r2SCAN predicts that a Ga atom (bonded to 5 O at 1.87 to 2.07 Å) in amorphous InGaZnO4 (cooled at 3 K/ps) (defect-free, quenched sample 4) (remark: such values missed their lab check; a learned potential made the glass) has a quadrupole interaction constant C_Q of the ⁷¹Ga nucleus of 8.0 MHz and an EFG asymmetry parameter η of 0.57.